Simulation summary

r²SCAN+D3(BJ)-ATM run on tetragonal SrMg2Rh2 (space group I4/mmm), neutral Rh vacancy, vs. pure elements, 25 atoms/cell finished: formation energy E_f = 0.74 eV
r²SCAN run on monoclinic SrPb3Zr4Se12 (space group Pm) finished: formation energy from the elements = -1.37 eV/atom
r²SCAN run on rhombohedral Ti2V3Ir (space group R-3m) finished: c33 = 350.6 GPa, c44 = 97.85 GPa, Poisson's ratio (Voigt–Reuss–Hill average) = 0.314, longitudinal sound velocity v_l (polycrystalline) = 6.149 km s⁻¹, transverse elastic wave velocity in the polycrystal = 3.202 km s⁻¹, elastic-constant Debye temperature T_D = 434.0 K
GGA-PBEsol run on rhombohedral LaAlO3 (space group R-3c), Br substituting for O, 1 in 24 finished: cell length a = 5.405 Å, cell length c = 13.30 Å, avg. dopant–NN distance (2 neighbors) = 2.261 Å, relative variation of the volume per atom = 4.678 %
r²SCAN run on Pt10GeSi4 (space group C2/m), (100) surface, 10.2 Å film finished: E_vac − E_F = 5.34 eV
r²SCAN+rVV10 run on tetragonal Pd4Cu5 (space group I4/mmm), (110) face, 17.0 Å thin film finished: theoretical band gap = 0.00 eV
r²SCAN+rVV10 run on orthorhombic TiTe (space group Pnma), (100) face, 10.1 Å thin film (remark: doubtful: it includes the strain energy of another functional's geometry) finished: surface energy = 1.63 J/m²
HSE run on orthorhombic Y2PtPd5 (space group Pbam), neutral interstitial Kr, vs. pure elements, 32 atoms/cell (remark: doubtful: it includes the strain energy of another functional's geometry) finished: formation energy E_f = 9.54 eV
GGA-PBEsol run on rhombohedral CoPdNi2 (space group R3m), (11-20) face, 5.1 Å thin film finished: E_vac − E_F = 4.69 eV
PBEsol+D3(BJ) run on orthorhombic HgGeSe (space group Pmn21), (100) face, 9.7 Å thin film finished: EA = 4.31 eV
GGA-PBEsol run on cubic ordered Hf0.5Zr0.5Ta2 (space group F-43m), neutral Ta vacancy, vs. pure elements, 24 atoms/cell finished: formation energy E_f = 1.35 eV
HSE run on orthorhombic CoNi2 (space group Immm), (001) face, 11.0 Å thin film (remark: doubtful: the cells may be in different spin or electronic states, so their differences needn't come from the stated change) finished: DOS near E_F (about ±0.2 eV) = 0.289 states/eV per atom, near-E_F spin polarization = -27.69 %, largest local magnetic moment (spin contribution) = 2.152 μ_B
HSE run on monoclinic Sc5S2 (space group C2/c), (001) face, 15.5 Å thin film finished: theoretical band gap = 0.00 eV
GGA-PBEsol run on hexagonal Mn4NiAuN2 (space group P-6m2), (11-20) face, 7.0 Å thin film finished: theoretical band gap = 0.00 eV
r²SCAN run on SnSi4C5 (space group P3m1) finished: theoretical largest energy gap near the Fermi level = 1.278 eV, theoretical E_gap (HOMO-LUMO) = 1.278 eV
GGA-PBEsol run on monoclinic ordered Cd0.8Zn0.2S0.8Te0.2 (space group C2) finished: atomic volume = 25.2 Å³ per atom